Computed values

La₃Pt₄P₄ [No. 71] by r2SCAN → 400–700 nm absorption cross section per volume of a sphere in water in the small-particle limit 14 μm²/μm³, 700–1350 nm absorption cross section per volume of a sphere in water in the small-particle limit 6.9 μm²/μm³